First-principles data

We ran HSE06 on monoclinic S1 Se1 Te1 Zn3 [Cm, #8] and found that its calculated bandgap energy is 2.12 eV.
We ran PBEsol on AuPO4 [I-4] and found that its calculated bandgap energy is 1.70 eV.